Calculations on iron on the molybdenum site (site 1 of 2) in Mo2SeTe7V2 (P3m1, No. 156) (dopant: Fe, 16.7%) with HSE06 yield a total spin magnetic moment of the cell of 8.185 μ_B and a largest single-site spin moment (m_max) of 3.032 μ_B.
Calculations on a neutral silicon vacancy (site 3 of 3) in Ge6Si5Sn (Pmm2, No. 25) (supercell size: 24 atoms) with r2SCAN (remark: doubtful) yield a total spin magnetic moment of the cell of 0.281 μ_B and a largest single-site spin moment (m_max) of 0.033 μ_B.
Calculations on N substituting for O in wurtzite MgO (P63mc) (6.25% N) with r²SCAN+rVV10 yield a total spin magnetic moment of the cell of 1 μ_B and a largest single-site spin moment (m_max) of 0.615 μ_B.
With PBEsol, we obtain for a neutral titanium vacancy in Mg2O6SiTi (R3, No. 146) (supercell size: 40 atoms) a total spin magnetic moment of the cell of 4.001 μ_B and a largest single-site spin moment (m_max) of 0.489 μ_B.
With PW91, we obtain for C substituting for N (site 6 of 6) in InGaN2 (Cm) (1 in 18) a total spin magnetic moment of the cell of 0.926 μ_B and a largest single-site spin moment (m_max) of 0.228 μ_B.
With PBEsol, we obtain for bismuth on the tin site in ordered Sn0.5Si0.5O2 (C2221, No. 20) (substitution level 1/4) a total spin magnetic moment of the cell of 1 μ_B and a largest single-site spin moment (m_max) of 0.216 μ_B.
With SCAN, we obtain for silicon on the phosphorus site in NaPSn (Cmc21, No. 36) (+1% biaxial strain in the (10-10) plane (indexed on the ordered cell), 1 in 8) (remark: doubtful) a total spin magnetic moment of the cell of 0.259 μ_B and a largest single-site spin moment (m_max) of 0.026 μ_B.
Calculations on arsenic on the tellurium site (next to 4 Cd) in Cd2MgSeTe2 (P3m1, No. 156) (substitution level 1/8) with PBEsol (remark: doubtful: the moment doesn't fit the electron count, so bands are partly filled on this k-mesh) yield a total spin magnetic moment of the cell of 0.542 μ_B and a largest single-site spin moment (m_max) of 0.082 μ_B.
Calculations on phosphorus on the sulfur site in Cs2MnS2 (Ibam, No. 72) (dopant: P, 25%) with r2SCAN yield a total spin magnetic moment of the cell of 9 μ_B and a largest single-site spin moment (m_max) of 3.964 μ_B.
With PBEsol, we obtain for copper on the zinc site (site 3 of 3) in ordered Mg0.5Zn0.5O (Cm, No. 8) (dopant: Cu, 16.7%) a total spin magnetic moment of the cell of 0.999 μ_B and a largest single-site spin moment (m_max) of 0.572 μ_B.
Calculations on a neutral oxygen vacancy in MgCr2O4 (magnesium chromite) (I41/amd, No. 141) (supercell size: 28 atoms) with PBEsol yield a total spin magnetic moment of the cell of 0.000 μ_B and a largest single-site spin moment (m_max) of 2.318 μ_B.
Calculations on a neutral aluminum antisite on the phosphorus site (next to 3 Al and 1 In) in Al4As2InP3 (R3m, No. 160) (supercell size: 40 atoms) with PBE (remark: doubtful) yield a total spin magnetic moment of the cell of 0.216 μ_B and a largest single-site spin moment (m_max) of 0.028 μ_B.
Calculations on cadmium on the indium site in corundum-type diindium trioxide (R-3c, No. 167) (dopant: Cd, 12.5%) with PBEsol+D3 yield a total spin magnetic moment of the cell of 1 μ_B and a largest single-site spin moment (m_max) of 0.160 μ_B.
Calculations on a neutral silver antisite on the sulfur site in Ag2AlGaS4 (I-4, No. 82) (supercell size: 32 atoms) with WC yield a total spin magnetic moment of the cell of 0.999 μ_B and a largest single-site spin moment (m_max) of 0.195 μ_B.
With TPSS, we obtain for Pb substituting for Ga in Sc2InGaO6 (R3) (1 in 4) a total spin magnetic moment of the cell of 1 μ_B and a largest single-site spin moment (m_max) of 0.221 μ_B.
Calculations on a neutral sulfur antisite on the molybdenum site in MoS3SeW (P3m1, No. 156) (supercell size: 24 atoms) with PBEsol yield a total spin magnetic moment of the cell of 0.000 μ_B and a largest single-site spin moment (m_max) of 0.000 μ_B.